Computed values

tetragonal ordered Cd0.5Zn0.5S (P-4m2), neutral Cd on the Zn site, 32-atom cell by GGA-PBEsol -> mean radial shift ⟨Δr⟩ of the defect's first neighbours (negative if inward) 0.166 Å, max. displacement of host atoms 0.166 Å
trigonal ordered WS0.5Se1.5 (P3m1), neutral Se on the W site (next to 6 Se), 24-atom cell by PBE+D3(BJ) -> mean radial shift ⟨Δr⟩ of the defect's first neighbours (negative if inward) 0.084 Å, max. displacement of host atoms 0.164 Å